Simulation summary

Cu2HgSnTe4 [#39] by DFT (r2SCAN) → density ρ 6.562 g cm⁻³, mean nearest-neighbour (NN) spacing 2.637 Å, unit cell dimension a 8.831 Å, lattice constant b 8.769 Å, c 12.51 Å [experiment: Cu2HgSnTe4 (stannite, I-42m): density 6.76 g/cm³ (300 K, X-ray)]
H-type La2Si2O7, +1.5% uniaxial strain along [010] by hybrid DFT (HSE06) → calculated bandgap 6.78 eV
C14H8Se2 [P21/c] by PBEsol+D3(BJ) (remark: doubtful: it includes the strain energy of another functional's geometry) → E_form 0.12 eV/atom
TiV2CrN4 [#74], Imma order with 46% unlike pairs by DFT (r2SCAN) (remark: doubtful) → density of states within about 0.4 eV of the Fermi energy 0.415 states/eV per atom, spin polarization near the Fermi level 18.05 %, highest spin magnetic moment among all atomic sites 2.493 μ_B
LuInSn2 [#129], +3% shear strain between [110] and [001] by PET-OMat-S (machine-learned potential) → total energy per atom referenced to zero strain 1.129 meV atom⁻¹, shear stress σs 0.472 GPa
CoNi6Ga [P4/mmm] by MACE-MPA-0 (machine-learned potential) → c44 122.2 GPa, Poisson's ratio from the Hill-averaged bulk and shear moduli 0.298, speed of sound (longitudinal, polycrystalline) 5.946 km s⁻¹, transverse elastic wave velocity in the polycrystal 3.189 km s⁻¹, Debye temperature ΘD from the average sound velocity 473.8 K
MnPt4Cd3 [#47] by DFT (r2SCAN) → density of states within about 0.2 eV of the Fermi energy 0.243 states/eV per atom, spin polarization near the Fermi level -6.72 %, highest spin magnetic moment among all atomic sites 4.299 μ_B
C10H8Cl2AgI2N2 [#2], -3.6% biaxial strain in the (001) plane, other dimensions held by rVV10 → density of states within about 0.4 eV of the Fermi energy 0.115 states/eV per atom, total energy per atom referenced to zero strain 4.834 meV atom⁻¹, half-trace of the in-plane stress tensor (compression negative) -1.825 GPa
Sr2VGeO6 [#225], +0.75% shear strain between [001] and [110] by DFT (r2SCAN) → highest spin magnetic moment among all atomic sites 0.976 μ_B, total energy per atom referenced to zero strain -8.863 meV atom⁻¹
C3H5Br5NNb [#33] by HSE06+D3(BJ) (remark: doubtful) → reciprocal of the direction-averaged inverse hole effective mass 4.306 m_0
PuCo2 [Fd-3m] by DFT-PBEsol (remark: doubtful) → unit cell dimension a 6.920 Å, density ρ 14.51 g cm⁻³, mean nearest-neighbour (NN) spacing 2.587 Å [experiment: a = 7.081 Å (Cu2Mg type), density 13.35 g/cm³ (Cu2Mg type, X-ray)]
CaCl2 [#62] by DFT (r2SCAN) → compression modulus 14 GPa
CaCdZnSe3 [Imm2] by DFT-PBEsol (remark: without LO-TO splitting) → highest optical phonon frequency at Γ 254 cm-1
CuGePSe [R3m] by hybrid DFT (HSE06) → calculated bandgap 0.00 eV
RbKNaBi [#186] by DFT (LDA) → c44 7.36 GPa, Poisson's ratio from the Hill-averaged bulk and shear moduli 0.252, speed of sound (longitudinal, polycrystalline) 2.637 km s⁻¹, transverse elastic wave velocity in the polycrystal 1.519 km s⁻¹, Debye temperature ΘD from the average sound velocity 149.4 K
SrHg2InBi [#12], +2% biaxial strain in the (010) plane by DFT (r2SCAN) → density of states within about 0.2 eV of the Fermi energy 0.256 states/eV per atom, half-trace of the in-plane stress tensor (compression negative) 0.767 GPa